PBEsol ΔSCF on r2SCAN+rVV10 geometries gives a surface Hf atom (bonded to 6 O, and to O of the adsorbate; 3.2 Å below the adsorbate-free surface's top heavy atom) beside intact adsorbed SiMe3(OEt) on amorphous HfO2 with 6.7 OH per nm² (coverage 0.84 per nm²) (remark: its lab check passed, but had no case like this; one small patch, and a learned potential made the glass; its calibration, in a metal, may not carry over; less sure for a transition metal in a compound) a core-level Hf 4f7/2 binding energy (from the vacuum level of the adsorbate-free surface, calibrated to one measured line) of 20.48 eV.